formula & space group & system & theory & result \\
\hline
monazite-type YPO$_4$ (011) & - & outermost layer O, subsurface O and YP, from the bulk band edges & r2SCAN & VBM depth below vacuum 7.72 eV \\
RbBaMnO4 & Pnma & (210) surface, ending in O over O, from the bulk band edges & r2SCAN+U & CBM depth below vacuum 2.89 eV \\